Computed values

r2SCAN on HSE06 geometries predicts that silver at an interstitial site (Ag_{i}) in wurtzite gallium mononitride in P63mc, No. 186 (charge +2, spin 1/2, about Cs symmetry, nucleus: Ga with 4 N at 1.94 to 1.96 Å, 2.68 Å from the atom with the most spin) has a quadrupole coupling eQVzz/h of ⁶⁹Ga of -2.92 MHz and a net spin on the atom (in its Voronoi cell) of -0.003 electrons. hybrid DFT (HSE06) gives a lithium-on-gallium substitution (Li_{Ga}) in monoclinic gallium sesquioxide (charge 0, spin 1, on the Ga site with 4 O at a mean 1.84 Å, about C1 symmetry, nucleus: Ga with 6 O at 1.93 to 2.06 Å, 2.02 Å from the atom with the most spin, mean of 2 alike) a quadrupole coupling eQVzz/h of ⁶⁹Ga of 13.6 MHz, a field-gradient asymmetry η of 0.48, a net spin on the atom (in its Voronoi cell) of -0.007 electrons, a net s spin on the atom (in its PAW sphere) of -0.004 electrons and a net p spin on the atom (in its PAW sphere) of -0.007 electrons. PBEsol on HSE06 geometries predicts that a vacancy–tungsten defect pair (V_{In}–W_{In}) in indium gallium zinc oxide (InGaZnO4) in P2/m, No. 10 (Ga and Zn ordered in rows, charge -1, spin 1/2, on the In site with 6 O at a mean 2.19 Å and the In site with 6 O at a mean 2.19 Å, about C1 symmetry, nucleus: Ga with 5 O at 1.87 to 2.17 Å, 3.57 Å from the atom with the most spin) (remark: sensitive to the k-mesh) has a quadrupole coupling eQVzz/h of ⁶⁹Ga of 13.8 MHz and a net spin on the atom (in its Voronoi cell) of 0.005 electrons.